Simulation summary

Task: estimate the ωB97X-D3(BJ) result for the prereaction complex for the ligand exchange Al(CH3)2Cl(g) + SiCl(CH3)3(g) → Al(CH3)Cl2(g) + Si(CH3)4(g) (multiplicity = 1).
Answer: d(Al–C) for the bond broken by the reaction 1.95 Å, Al–C Mayer BO (bond cleaved in the reaction) 1.09, d(Si–Cl) for the bond broken by the reaction 2.14 Å, Si–Cl Mayer BO (bond cleaved in the reaction) 0.86, aluminum–chlorine distance for the bond that the reaction forms 2.50 Å and Mayer bond index of the Al-Cl bond that the reaction creates 0.38

Q: What does r²SCAN give for O_i near the interfaces of the Hf0.5Zr0.5O2/SiO2/Si(001) stack (0.7 Å into the amorphous SiO2 from interface 2, the first interface of SiO2 with Hf0.5Zr0.5O2, bonded to 1 Hf + 2 Zr at charge 0, bonded to 1 Hf + 2 Si at charge -2, Fermi level at the VBM of Si, against O2 molecules) (remark: one site in one model; its depth differs with its charge; not checked against measurements)?
A: The formation energy, charge state -1 is 0.96 eV and the formation energy, charge state -2 is -2.08 eV.

Q: What does LDA give for tetragonal-phase ZrO2 (P42/nmc) with substitutional carbon on 3.12% of the anion sublattice and 3.12% of oxygen sites left empty as compensating vacancies (Zr32C2O60 supercell, zero stress) (remark: the same calculation in r2SCAN+rVV10 missed its lab check)?
A: The energy relative to the polar o-phase (Pca2_1) is -26.8 meV per formula unit.

Task: estimate the DLPNO-CCSD(T)/CBS//B3LYP-D4 plus ωB97M-V/SMD solvation result for the aqueous reaction HF + H4F2N2Si2 (SMILES F[Si]1(F)N[SiH2]N1) → SiF3(NHSiH2NH2) (in pure water, 1 M undissociated molecules, continuum solvation only) (remark: checked against only a few measurements; the continuum hydrates HF too weakly).
Answer: ΔG of reaction (25 °C) -124.0 kJ mol⁻¹

Task: estimate the HSE06 result for a Li–Ga defect pair (Li_{Mg}–Ga_{Mg}) in magnesia (charge +1, spin 1/2, about Cs symmetry, nucleus: O with 1 Ga at 1.99 Å, 4 Mg at 2.08 to 2.18 Å and 1 Li at 2.18 Å, 3.0 Å from the atom with the most spin, mean of 2 alike) (remark: HSE06, which gave the structure, may spread the hole too far).
Answer: ¹⁷O HFC principal value Aii (lowest in magnitude) 2.22 MHz, intermediate-magnitude principal value of the ¹⁷O hyperfine tensor 2.26 MHz, ¹⁷O A-tensor eigenvalue of largest magnitude -8.71 MHz and core correction A1c to the ¹⁷O Fermi-contact hyperfine coupling 2.91 MHz

Q: What does CCSD(T)//ωB97X-D3(BJ) give for the gas-phase dissociation SnHEt3 → SnHEt2 + C2H5 (remark: not checked against measurements)?
A: The 0 K bond dissociation energy is 2.80 eV.

Task: estimate the HISS result for Li on Ga's site next to Mg on Ga's site in wurtzite GaN (P63mc) (net spin 1 μB at charge -2 and 0 μB at charge -3) (remark: the pair isn't bound at some charges; from an extrapolated curve; such barriers missed their lab check, and real ones can be far lower).
Answer: Eb,p (classical, CC diagram, q = -3 before capture) 1.33 eV

Task: estimate the LAK on r²SCAN geometries result for an In atom (bonded to 5 O; to 6 O without the defect; 3.43 Å from the defect) at an O vacancy (charge 0; the missing O was bonded to 3 In; nearest metals In at 1.9 Å, In at 2.0 Å, In at 2.5 Å, Zn at 3.0 Å and Zn at 3.1 Å) in amorphous In-Zn mixed oxide with a molar In-to-Zn ratio of 2:1 (remark: such values missed their lab check, which had only other elements; a learned potential made the glass).
Answer: ¹¹⁵In nuclear quadrupole coupling constant (C_Q) 231 MHz